First-principles data

Task: estimate the MACE-MPA-0 (machine-learned potential) result for BaMg2CuIn in #107.
Answer: cell volume per atom 27.4 A^3/atom

Q: What does GAM give for CrWNi6 in #123 (superlattice period 1 + 1)?
A: The cell volume per atom is 11.6 A^3/atom.

Q: What does r²SCAN+SOC give for TiPtSi2 in Cmcm?
A: The cell volume per atom is 15.3 A^3/atom.

Task: estimate the PBEsol result for Sc4CoZnGa2 in #166.
Answer: cell volume per atom 17.2 A^3/atom

Task: estimate the PET-OMat-S (machine-learned potential) result for Au2In3 in P-3m1.
Answer: cell volume per atom 24.5 A^3/atom

Task: estimate the PET-OMAD-S+D3(BJ) (machine-learned potential) result for CsKBa2Sb2 in #187 (superlattice period 2 + 2).
Answer: cell volume per atom 36.5 A^3/atom

Q: What does r2SCAN give for Li4ReWS6 in #155 (superlattice period 2 + 2)?
A: The cell volume per atom is 15.0 A^3/atom.

Q: What does r2SCAN give for Cs5KSb2 in #187?
A: The cell volume per atom is 53.8 A^3/atom.